{"formula": "B4P3As", "sg": "#38", "case": "neutral B monovacancy (next to 1 As and 3 P), 32-atom supercell", "xc": "DFT-LDA", "remark": "doubtful", "net spin moment of the cell [μB]": 0.000, "largest spin moment on one atom [μB]": 0.000}
{"formula": "RbMnSe2", "sg": "#119", "case": "neutral Se monovacancy, 36-atom supercell", "xc": "HISS", "net spin moment of the cell [μB]": 38, "largest spin moment on one atom [μB]": 4.417}
{"formula": "Ba6Ni5O15", "sg": "R32", "case": "Ge substituting for Ni (site 3 of 3), 1 in 5", "xc": "r2SCAN meta-GGA", "net spin moment of the cell [μB]": 2, "largest spin moment on one atom [μB]": 1.640}
{"formula": "LiBaBO3", "sg": "#14", "case": "substitutional Pb on the Li site, 1 of 4 replaced", "xc": "DFT (PBEsol)", "net spin moment of the cell [μB]": 1, "largest spin moment on one atom [μB]": 0.135}
{"formula": "monazite-type lanthanum orthovanadate", "case": "substitutional Gd on the vanadium site, 1 of 4 replaced", "xc": "r2SCAN meta-GGA", "net spin moment of the cell [μB]": 5, "largest spin moment on one atom [μB]": 6.609}
{"formula": "YAlO3 (yttrium monoaluminate)", "sg": "#167", "case": "neutral Al monovacancy, 40-atom supercell", "xc": "DFT-LDA", "net spin moment of the cell [μB]": 2.999, "largest spin moment on one atom [μB]": 0.343}
{"formula": "RhSbSe4", "case": "substitutional As on the Se site (next to 1 Rh and 2 Sb) in a sheet, 1 of 24 replaced", "xc": "r2SCAN meta-GGA", "remark": "doubtful", "net spin moment of the cell [μB]": 0.500, "largest spin moment on one atom [μB]": 0.069}
{"formula": "HfGe2SiO8", "sg": "#12", "case": "neutral Ge monovacancy, 24-atom supercell", "xc": "mTASK", "net spin moment of the cell [μB]": 4, "largest spin moment on one atom [μB]": 0.786}
{"formula": "Gd3Au3Bi4", "sg": "#220", "case": "substitutional Sn on the Bi site, 1 of 16 replaced", "xc": "DFT (PBEsol)", "remark": "doubtful", "net spin moment of the cell [μB]": 83}
{"formula": "chalcopyrite CGSe", "case": "substitutional Fe on the Ga site, 1 of 8 replaced", "xc": "r²SCAN+rVV10", "net spin moment of the cell [μB]": 5, "largest spin moment on one atom [μB]": 3.606}
{"formula": "MgAu2O4", "sg": "C2/c", "case": "neutral Au-on-Mg antisite, 28-atom cell", "xc": "HLE17", "net spin moment of the cell [μB]": 0.996, "largest spin moment on one atom [μB]": 0.421}
{"formula": "GdTlS2", "sg": "#166", "case": "substitutional P on the S site, 12.5% P substitution", "xc": "r2SCAN meta-GGA", "remark": "doubtful", "net spin moment of the cell [μB]": 27.42, "largest spin moment on one atom [μB]": 7.000}
{"formula": "ScMnO3", "sg": "#14", "case": "substitutional N on the O site (site 1 of 3), 1 of 24 replaced", "xc": "rev-vdW-DF2+U", "remark": "not the ground state", "net spin moment of the cell [μB]": 31, "largest spin moment on one atom [μB]": 3.848}
{"formula": "NiC2N2S2", "sg": "#12", "case": "substitutional Fe on the Ni site, 1 of 4 replaced", "xc": "DFT-LDA", "remark": "doubtful: the moment doesn't fit the electron count, so bands are partly filled on this k-mesh", "net spin moment of the cell [μB]": 5.774, "largest spin moment on one atom [μB]": 1.178}
{"formula": "AgNCO", "sg": "P21/m", "case": "Bi substituting for C, 1 in 8", "xc": "r²SCAN+rVV10", "net spin moment of the cell [μB]": 1, "largest spin moment on one atom [μB]": 0.639}
{"formula": "Y2CoAg", "sg": "#123", "case": "substitutional Al on the Co site, 1 of 8 replaced", "xc": "HSE06 hybrid DFT", "remark": "doubtful", "net spin moment of the cell [μB]": 8.424}